Calculated properties

With HSE06, we obtain for Bi on Se's site in cristobalite-like GeSe2 in I-42d a dNN(Bi–Ge) at q = -1 of 2.65 angstrom and a displacement of Bi from the lattice site in charge state -1 of 0.49 angstrom.